At the r2SCAN meta-GGA level, substitutional Re on the W site (site 1 of 2) in Mo1 Si10 W4 (Fmmm) (1 in 12) (remark: doubtful: it includes the strain energy of another functional's geometry) shows a substitution energy of 0.1 eV. At the PET-OMAD-S+D3(BJ) (machine-learned potential) level, substitutional Bi on the Sn site in anatase-type tin(IV) oxide (I4$_{1}$/amd) (1 in 10) shows a substitution energy of 2.8 eV. At the DFT-LDA level, Al substituting for Ge (next to 5 Si, 2 Ta and 3 W) in TaWGe2Si2 (Amm2) (1 in 12) (remark: doubtful: it includes the strain energy of another functional's geometry) shows a substitution energy of -0.1 eV. At the DFT (PBEsol) level, substitutional Ru on the Ir site in Ir1 Si1 Ta1 (Pnma) (1 in 8) shows a substitution energy of 0.4 eV. At the DFT-LDA level, substitutional B on the C site (site 8 of 8) in C4 Si1 (R3m) (1 in 32) (remark: doubtful: it includes the strain energy of another functional's geometry) shows a substitution energy of 2.2 eV. At the WC level, substitutional Zn on the Al site (site 4 of 5) in Al10 Mo1 W1 (P312) (1 in 40) (remark: doubtful: it includes the strain energy of another functional's geometry) shows a substitution energy of 0.4 eV. At the r2SCAN meta-GGA level, substitutional Sb on the Zn site (site 2 of 2) in Mg1 Te4 Zn3 (Pmm2) (1 in 12) shows a substitution energy of 2.9 eV. According to SevenNet-l3i5 (machine-learned potential), substitutional Zr on the Ta site in N2 Nb1 Ta1 (Imm2) (1 in 9) has a substitution energy of -0.6 eV. At the SevenNet-l3i5 (machine-learned potential) level, F substituting for O (site 3 of 4) in ZrHf3O8 (P2/m) (1 in 16) shows a substitution energy of 0.6 eV. According to r²SCAN+D3(BJ), substitutional As on the Si site (site 5 of 5) in Ge1 Si7 Ti8 (P2/m) (1 in 14) (remark: doubtful: it includes the strain energy of another functional's geometry) has a substitution energy of 0.1 eV. At the r2SCAN meta-GGA level, substitutional Ga on the Ti site in Se4 Sn1 Ti1 (P3m1) (1 in 4) (remark: doubtful: it includes the strain energy of another functional's geometry) shows a substitution energy of 3.2 eV. According to DFT (PBEsol), Ga substituting for Pt in PtTe (R-3m) (1 in 14) (remark: doubtful) has a substitution energy of 0.6 eV. At the PET-OMat-S (machine-learned potential) level, substitutional Co on the Ir site in A15 Ti$_{3}$Ir (1 in 8) shows a substitution energy of 1.9 eV. At the DFT (PBE) level, substitutional Sb on the Ge site (site 2 of 4) in Ge1 N4 Si2 (P1) (1 in 4) shows a substitution energy of 4.0 eV. According to DFT-LDA, substitutional Sn on the P site (site 1 of 3) in As1 Ga4 P3 (R3m) (1 in 12) (remark: doubtful: it includes the strain energy of another functional's geometry) has a substitution energy of 2.0 eV. At the DFT (PBE) level, substitutional Zn on the Mn site in Mn1 Sc2 Se4 (I4$_{1}$/amd) (1 in 4) shows a substitution energy of -0.4 eV.